Compound & System & Method & Remark & Result \\
\hline
amorphous InGaZnO$_4$ with a low mass density of 5.53 g cm⁻³ & Zn atom (neighbours O at 2.01, 2.06, 2.11, 2.16 and 2.28 Å; nearest metal Zn at 2.91 Å; 5.28 Å from the defect) at an O vacancy holding one H (charge 0; as H on metal; the missing O was bonded to 1 In, 1 Ga and 2 Zn; nearest metals Ga at 1.9 Å, Zn at 2.0 Å, In at 2.2 Å, Zn at 2.7 Å and Ga at 3.5 Å) & HSE06 on r²SCAN geometries & a learned potential made the glass; it may ionize in a larger cell; this form is never the stable one in HSE06 & s-orbital spin population in the atom's PAW sphere 0.006 electrons; n$_p$↑ − n$_p$↓ within the atomic PAW sphere 0.004 electrons; d-projected spin population within the atomic PAW sphere 0.001 electrons \\
a-GaZnO (Ga:Zn = 1:2) & Ga atom (neighbours O at 1.84, 1.84, 1.87 and 1.88 Å; nearest metal Ga at 3.02 Å; 2.66 Å from the defect) at interstitial H (charge 0; as H on metal; nearest metals Zn at 1.8 Å, Zn at 2.3 Å, Zn at 2.4 Å, Ga at 2.7 Å and Ga at 2.8 Å) & HSE06 on r²SCAN geometries & a learned potential made the glass; the structure isn't a minimum in HSE06; this form is never the stable one in HSE06 & s-orbital spin population in the atom's PAW sphere -0.002 electrons; n$_p$↑ − n$_p$↓ within the atomic PAW sphere -0.004 electrons; d-projected spin population within the atomic PAW sphere -0.001 electrons \\
amorphous 3:1:1 indium-gallium-zinc oxide & O atom (neighbours In at 2.03 Å (which has 4 O), In at 2.08 Å (4 O), In at 2.16 Å (6 O); 3.47 Å from the defect) at an O vacancy (charge +1; the missing O was bonded to 3 In and 1 Ga; nearest metals Ga at 1.7 Å, In at 2.2 Å, In at 2.5 Å, In at 2.9 Å and In at 3.4 Å) & r²SCAN & a learned potential made the glass; this form is never the stable one in HSE06 & s-orbital spin population in the atom's PAW sphere 0.006 electrons; n$_p$↑ − n$_p$↓ within the atomic PAW sphere 0.062 electrons \\
a-InZnO (In:Zn = 1:5) & Zn atom (neighbours O at 1.95, 1.96 and 2.00 Å; nearest metal Zn at 2.69 Å; 1.85 Å from the defect) at an O vacancy (charge +1; the missing O was bonded to 4 Zn; nearest metals Zn at 1.8 Å, Zn at 1.9 Å, Zn at 2.0 Å, Zn at 2.5 Å and Zn at 3.2 Å) & r²SCAN & a learned potential made the glass; this form is never the stable one in HSE06 & s-orbital spin population in the atom's PAW sphere 0.025 electrons; n$_p$↑ − n$_p$↓ within the atomic PAW sphere 0.032 electrons; d-projected spin population within the atomic PAW sphere 0.010 electrons \\
a-GaZnO (Ga:Zn = 1:1) & Ga atom (neighbours O at 1.79, 1.84 and 1.89 Å; H at 1.70 Å; nearest metal Zn at 2.90 Å; 1.7 Å from the defect) at an O vacancy holding one H (charge 0; as H on metal; the missing O was bonded to 2 Ga and 2 Zn; nearest metals Zn at 1.9 Å, Ga at 2.1 Å, Ga at 2.1 Å, Zn at 2.3 Å and Zn at 3.2 Å) & HSE06 on r²SCAN geometries & a learned potential made the glass; this form is never the stable one in HSE06 & s-orbital spin population in the atom's PAW sphere 0.002 electrons; n$_p$↑ − n$_p$↓ within the atomic PAW sphere 0.003 electrons; d-projected spin population within the atomic PAW sphere 0.001 electrons \\
a-InGaO (In:Ga = 1:5) & Ga atom (neighbours O at 1.88, 1.89, 1.97 and 2.02 Å; H at 1.68 Å; nearest metal Ga at 2.96 Å; 1.68 Å from the defect) at an O vacancy holding two H (charge +1; as two H on metals; the missing O was bonded to 1 In and 3 Ga; nearest metals Ga at 2.1 Å, Ga at 2.3 Å, In at 2.3 Å, Ga at 2.9 Å and In at 3.6 Å) & r²SCAN & a learned potential made the glass; the structure isn't a minimum in HSE06; this form is never the stable one in HSE06 & s-orbital spin population in the atom's PAW sphere 0.001 electrons; n$_p$↑ − n$_p$↓ within the atomic PAW sphere 0.002 electrons; d-projected spin population within the atomic PAW sphere 0.000 electrons \\
amorphous 1:1:2 indium-gallium-zinc oxide & In atom (neighbours O at 2.08, 2.09, 2.15 and 2.17 Å; nearest metal Zn at 3.35 Å; 2.25 Å from the defect) at an O vacancy (charge +1; the missing O was bonded to 2 In and 2 Zn; nearest metals Zn at 1.7 Å, In at 2.3 Å, In at 2.8 Å, Zn at 3.1 Å and Ga at 3.1 Å) & HSE06 on r²SCAN geometries & a learned potential made the glass; it may ionize in a larger cell; this form is never the stable one in HSE06 & s-orbital spin population in the atom's PAW sphere 0.004 electrons; n$_p$↑ − n$_p$↓ within the atomic PAW sphere 0.000 electrons; d-projected spin population within the atomic PAW sphere 0.000 electrons \\
a-InZnO (In:Zn = 1:2) & O atom (neighbours Zn at 1.90 Å (which has 4 O), Zn at 1.98 Å (3 O), Zn at 2.01 Å (4 O), In at 2.36 Å (6 O); 3.77 Å from the defect) at an O vacancy holding one H (charge 0; as H on metal; the missing O was bonded to 1 In and 3 Zn; nearest metals Zn at 2.0 Å, Zn at 2.2 Å, Zn at 2.3 Å, In at 2.4 Å and Zn at 2.7 Å) & r²SCAN & a learned potential made the glass; it may ionize in a larger cell; this form is never the stable one in HSE06 & s-orbital spin population in the atom's PAW sphere 0.006 electrons; n$_p$↑ − n$_p$↓ within the atomic PAW sphere 0.064 electrons \\
amorphous In-Ga-Zn oxide (In:Ga:Zn = 1:3:6) & Ga atom (neighbours O at 1.84, 1.85 and 1.93 Å; nearest metal Zn at 2.99 Å; 1.85 Å from the defect) with the most spin in its sphere at an O vacancy (charge +1; the missing O was bonded to 2 Ga and 2 Zn; nearest metals Ga at 1.8 Å, Zn at 1.9 Å, Ga at 2.4 Å, Zn at 2.4 Å and Ga at 3.5 Å) & LAK on r²SCAN geometries & a learned potential made the glass; this form is never the stable one in HSE06 & s-orbital spin population in the atom's PAW sphere 0.134 electrons; n$_p$↑ − n$_p$↓ within the atomic PAW sphere 0.114 electrons; d-projected spin population within the atomic PAW sphere 0.003 electrons \\
amorphous 1:3:2 indium-gallium-zinc oxide & O atom (neighbours Ga at 1.93 Å (which has 5 O), Ga at 1.93 Å (5 O), In at 2.09 Å (5 O); 3.69 Å from the defect) at an O vacancy (charge +1; the missing O was bonded to 1 In, 1 Ga and 1 Zn; nearest metals In at 2.3 Å, Zn at 2.3 Å, Ga at 2.6 Å, Zn at 3.2 Å and Ga at 3.6 Å) & HSE06 on r²SCAN geometries & a learned potential made the glass; it may ionize in a larger cell; this form is never the stable one in HSE06 & s-orbital spin population in the atom's PAW sphere 0.007 electrons; n$_p$↑ − n$_p$↓ within the atomic PAW sphere 0.064 electrons \\
amorphous 3:1:2 indium-gallium-zinc oxide & Ga atom (neighbours O at 1.84, 1.85, 1.86 and 2.03 Å; nearest metal Ga at 2.82 Å; 1.96 Å from the defect) at an O vacancy holding one H (charge 0; as H on metal; the missing O was bonded to 2 In, 1 Ga and 1 Zn; nearest metals Zn at 1.9 Å, Ga at 2.0 Å, In at 2.1 Å, In at 2.2 Å and Ga at 3.7 Å) & LAK on r²SCAN geometries & a learned potential made the glass; it may ionize in a larger cell; this form is never the stable one in HSE06 & s-orbital spin population in the atom's PAW sphere 0.006 electrons; n$_p$↑ − n$_p$↓ within the atomic PAW sphere 0.008 electrons; d-projected spin population within the atomic PAW sphere 0.007 electrons \\
amorphous 2:1:2 indium-gallium-zinc oxide & O atom (neighbours Ga at 1.86 Å (which has 4 O), Zn at 2.11 Å (4 O), Zn at 2.30 Å (5 O), In at 2.39 Å (6 O); 2.46 Å from the defect) at interstitial H (charge 0; as H on metal; nearest metals Zn at 1.7 Å, Ga at 2.0 Å, In at 2.9 Å, In at 3.0 Å and Ga at 3.2 Å) & LAK on r²SCAN geometries & a learned potential made the glass; the structure isn't a minimum in HSE06; this form is never the stable one in HSE06 & s-orbital spin population in the atom's PAW sphere 0.005 electrons; n$_p$↑ − n$_p$↓ within the atomic PAW sphere 0.145 electrons \\
a-Ga$_2$O$_3$ & O atom (neighbours Ga at 1.85 Å (which has 4 O), Ga at 1.86 Å (5 O), Ga at 2.11 Å (6 O); 2.23 Å from the defect) at an O vacancy (charge +1; the missing O was bonded to 4 Ga; nearest metals Ga at 1.7 Å, Ga at 2.1 Å, Ga at 2.2 Å, Ga at 2.3 Å and Ga at 3.3 Å) & LAK on r²SCAN geometries & a learned potential made the glass; this form is never the stable one in HSE06 & s-orbital spin population in the atom's PAW sphere 0.008 electrons; n$_p$↑ − n$_p$↓ within the atomic PAW sphere 0.060 electrons \\
a-GaZnO (Ga:Zn = 5:1) & Ga atom (neighbours O at 1.83, 1.89 and 1.90 Å; nearest metal Ga at 3.22 Å; 1.85 Å from the defect) with the most spin in its sphere at an O vacancy (charge +1; the missing O was bonded to 1 Ga and 2 Zn; nearest metals Ga at 1.9 Å, Zn at 2.3 Å, Zn at 2.5 Å, Ga at 3.3 Å and Ga at 3.5 Å) & LAK on r²SCAN geometries & a learned potential made the glass; this form is never the stable one in HSE06 & s-orbital spin population in the atom's PAW sphere 0.126 electrons; n$_p$↑ − n$_p$↓ within the atomic PAW sphere 0.104 electrons; d-projected spin population within the atomic PAW sphere 0.004 electrons \\
amorphous 1:1:4 indium-gallium-zinc oxide & O atom (neighbours Ga at 1.94 Å (which has 4 O), Zn at 2.00 Å (4 O), Zn at 2.03 Å (4 O), Zn at 2.09 Å (4 O); 2.73 Å from the defect) at an O vacancy (charge +1; the missing O was bonded to 1 In, 1 Ga and 2 Zn; nearest metals Ga at 1.8 Å, Zn at 2.2 Å, In at 2.5 Å, Zn at 2.6 Å and Zn at 3.2 Å) & HSE06 on r²SCAN geometries & a learned potential made the glass; this form is never the stable one in HSE06 & s-orbital spin population in the atom's PAW sphere 0.007 electrons; n$_p$↑ − n$_p$↓ within the atomic PAW sphere 0.061 electrons \\
amorphous 5:1:6 indium-gallium-zinc oxide & In atom (neighbours O at 2.04, 2.05, 2.06 and 2.07 Å; nearest metal Zn at 3.10 Å; 4.34 Å from the defect) at an O vacancy holding one H (charge 0; as H on metal; the missing O was bonded to 1 In and 3 Zn; nearest metals Zn at 1.9 Å, Zn at 2.0 Å, In at 2.2 Å, Zn at 2.2 Å and Zn at 3.1 Å) & r²SCAN & a learned potential made the glass; it may ionize in a larger cell; this form is never the stable one in HSE06 & s-orbital spin population in the atom's PAW sphere 0.009 electrons; n$_p$↑ − n$_p$↓ within the atomic PAW sphere 0.003 electrons; d-projected spin population within the atomic PAW sphere 0.000 electrons \\
amorphous In-Ga-Zn oxide (In:Ga:Zn = 1:2:1) & O atom (neighbours Zn at 1.91 Å (which has 4 O), Ga at 1.93 Å (4 O), Zn at 2.14 Å (5 O), In at 2.15 Å (6 O); 3.28 Å from the defect) at an O vacancy (charge +1; the missing O was bonded to 1 In, 1 Ga and 1 Zn; nearest metals Ga at 2.0 Å, Zn at 2.0 Å, In at 2.9 Å, Ga at 3.1 Å and Ga at 3.2 Å) & HSE06 on r²SCAN geometries & a learned potential made the glass; this form is never the stable one in HSE06 & s-orbital spin population in the atom's PAW sphere 0.003 electrons; n$_p$↑ − n$_p$↓ within the atomic PAW sphere 0.036 electrons \\
amorphous In-Ga-Zn oxide (In:Ga:Zn = 2:3:1) & In atom (neighbours O at 2.07, 2.08, 2.18, 2.27 and 2.29 Å; nearest metal In at 3.12 Å; 4.51 Å from the defect) at an O vacancy (charge +1; the missing O was bonded to 3 In; nearest metals In at 2.0 Å, In at 2.1 Å, In at 2.5 Å, Zn at 3.4 Å and Ga at 3.5 Å) & LAK on r²SCAN geometries & a learned potential made the glass; this form is never the stable one in HSE06 & s-orbital spin population in the atom's PAW sphere 0.005 electrons; n$_p$↑ − n$_p$↓ within the atomic PAW sphere 0.000 electrons; d-projected spin population within the atomic PAW sphere 0.001 electrons \\
amorphous 2:1:3 indium-gallium-zinc oxide & O atom (neighbours Ga at 1.87 Å (which has 4 O), Zn at 2.13 Å (4 O), In at 2.20 Å (5 O), In at 2.26 Å (4 O); 2.77 Å from the defect) at an O vacancy (charge +1; the missing O was bonded to 2 In and 1 Zn; nearest metals In at 2.1 Å, In at 2.3 Å, Zn at 2.3 Å, In at 3.0 Å and In at 3.2 Å) & r²SCAN & a learned potential made the glass; this form is never the stable one in HSE06 & s-orbital spin population in the atom's PAW sphere 0.007 electrons; n$_p$↑ − n$_p$↓ within the atomic PAW sphere 0.051 electrons \\
a-GaZnO (Ga:Zn = 2:1) & O atom (neighbours Ga at 1.81 Å (which has 4 O), Zn at 1.89 Å (3 O), Zn at 1.96 Å (4 O); 3.1 Å from the defect) at an O vacancy (charge +1; the missing O was bonded to 2 Ga and 1 Zn; nearest metals Zn at 1.9 Å, Ga at 2.1 Å, Ga at 2.3 Å, Ga at 3.5 Å and Zn at 3.8 Å) & LAK on r²SCAN geometries & a learned potential made the glass; this form is never the stable one in HSE06 & s-orbital spin population in the atom's PAW sphere 0.006 electrons; n$_p$↑ − n$_p$↓ within the atomic PAW sphere 0.053 electrons \\